BiCoS [Pmn21] / r2SCAN meta-GGA / frequency of the lowest Γ-point optical mode (negative values denote imaginary frequencies) 86.50 1/cm
Mo2Ta2CN [Imm2] / PET-OMat-S (machine-learned potential) / frequency of the lowest Γ-point optical mode (negative values denote imaginary frequencies) 101.0 1/cm